## β-Si<sub>3</sub>N<sub>4</sub>(0001) with F and NH coverages of 6.0 and 6.0 nm⁻², etch step (*N)2SiF2 + HCl(g) → (*N)SiClF2 + *NH (HCl breaking the Si-N back bond; once the site has reacted with 1 HF; the site also has a dative bond to *NH2), cell area 1.50 nm²
HSE06-D3(BJ)//r²SCAN+rVV10 results
remark: r2SCAN+rVV10 missed its lab check on barriers; other bonds change too
reverse barrier: 2.90 eV

## Ge(100)-(2×1), with one H on each dimer atom, etch step (*Ge)Ge(OH)3 + HF(g) → *GeH + GeF(OH)3(g) (HF breaking the last Ge-Ge back bond; once the site has reacted with 2 H2O), 1.28 nm² cell
HSE06-D3(BJ)//r²SCAN+rVV10 with a ωB97M-V cluster correction results
remark: r2SCAN+rVV10 missed its lab check on barriers; may include the relief of strain in an etched pit
ΔE‡_rev (adsorbed products → TS): 2.09 eV

## regular Ge-Ge bond near the Ge(001)/GeO<sub>2</sub> interface (nitrided GeO<sub>2</sub>), 1.1 Å into the Ge from interface 2, total charge 0, reaction: among the atoms of Ge-Ge + NH3, a step that breaks Ge-N, Ge-Ge and N-H and forms Ge-H, Ge-H, Ge-O and Ge-N
r2SCAN results
remark: one path at one site in one model; a more direct path may be much lower; an end point may not be fully relaxed; more than one step, with one saddle converged; not checked against measurements
reverse barrier: 0.94 eV

## a-Al<sub>2</sub>O<sub>3</sub> with a surface fluorine concentration of 7.2 at./nm², etch step *AlF2 + *O + HF(g) + H2O(g) → *AlF2-F + *O-H + H2O(g), where F is shared with Al (HF splitting its H-F bond over AlF2 and O, with H2O as the proton's relay), Al site with initial bonds d(Al–F) = 1.65 and 1.72 Å, d(Al–O) = 1.79 and 1.82 Å, A<sub>cell</sub> = 1.11 nm²
RPBE//r²SCAN+rVV10 results
remark: not checked against measurements; a higher saddle may lie on the way; one patch of a glass that a learned potential made; one site of one small amorphous model; other bonds change too; the barrier may be largely the molecule's release from another site; the molecule first splits at other atoms; the saddle covers only a later part of the step; the saddle covers only part of the step; the surface is metastable, as it has a lower form
activation barrier in the backward direction from an intermediate: 0.41 eV

## regular O atom near the interface of SiO2 on Si0.5Ge0.5(001) strained to Si, 0.5 Å into the amorphous SiO2 from interface 1, total charge +1, reaction: H in a bond of the channel → H on the interface's O
HISS results
remark: one path at one site in one model; not checked against measurements
reverse barrier: 1.47 eV

## Si dangling bond (backed by one Ge, one O and one Si) near the interface of HfO<sub>2</sub>/SiO<sub>2</sub> on Si<sub>0.5</sub>Ge<sub>0.5</sub>(001) strained to Si, 0.4 Å into the Si0.5Ge0.5 from interface 4, the lower (001) face of Si0.5Ge0.5 against SiO2, total charge 0, reaction: among the atoms of Si• + HF, a step that breaks Hf-F and forms Si-F
RPBE results
remark: one path at one site in one model; a more direct path may be much lower; the products have a lower arrangement; not checked against measurements
reverse barrier: 0.62 eV